Formula  Space group  Case  Method  Remark  Result
MnTi<sub>3</sub>Nb<sub>2</sub>  R-3m, no. 166  -  HSEsol  doubtful: the k-mesh, or the interpolation on it, may be too coarse  density of states within about 0.2 eV of the Fermi energy 0.539 states/eV per atom
Sc<sub>3</sub>Se<sub>2</sub>S  Immm, no. 71  -  DFT (LDA)  -  density of states within about 0.2 eV of the Fermi energy 0.498 states/eV per atom
MoHf<sub>5</sub>  Cmmm, no. 65  using the Ta<sub>5</sub>Mo cell parameters  DFT (r2SCAN)  -  density of states within about 0.2 eV of the Fermi energy 1.062 states/eV per atom
Pb<sub>3</sub>CdRh<sub>2</sub>  Fmmm, no. 69  -  DFT (LDA)  -  density of states within about 0.2 eV of the Fermi energy 0.739 states/eV per atom
ScSrSb  P4/nmm, no. 129  -  GAM  -  density of states within about 0.2 eV of the Fermi energy 1.182 states/eV per atom
MoCoTi  Imma, no. 74  -  hybrid DFT (HSE06)  -  density of states within about 0.2 eV of the Fermi energy 0.687 states/eV per atom
Ti<sub>2</sub>Ge  I4/mcm, no. 140  -  hybrid DFT (HSE06)  -  density of states within about 0.2 eV of the Fermi energy 0.331 states/eV per atom
FeZrSr<sub>2</sub>O<sub>6</sub>  Fm-3m, no. 225  -  vdW-DF  -  density of states within about 0.2 eV of the Fermi energy 0.406 states/eV per atom; spin polarization near the Fermi level -99.89 %; largest local magnetic moment (spin contribution) 1.721 μ_B
ZnCdMg  Imma, no. 74  -  DFT (r2SCAN)  -  density of states within about 0.2 eV of the Fermi energy 0.254 states/eV per atom; Drude plasma energy ħω_p averaged over directions 6.406 eV; direction-averaged ρλ 14.39 10⁻¹⁶ Ω m²
ScLaSe<sub>2</sub>  R3m, no. 160  -  r²SCAN+SOC  -  density of states within about 0.2 eV of the Fermi energy 0.384 states/eV per atom; ⟨v<sub>F</sub>⟩ 3.092 10⁵ m/s
AuCaAs  P-62m, no. 189  -  mBEEF  -  density of states within about 0.2 eV of the Fermi energy 0.113 states/eV per atom
NiCoHfSi<sub>2</sub>  I-4m2, no. 119  -  vdW-DF-C09  -  density of states within about 0.2 eV of the Fermi energy 0.754 states/eV per atom; largest local magnetic moment (spin contribution) 0.000 μ_B